Computed values

* BaGe₇As₁₂ (R-3): PBEsol electron effective mass 0.44 mₑ
* Sc3Se (I-4): HISS computed band gap E_g 0.00 eV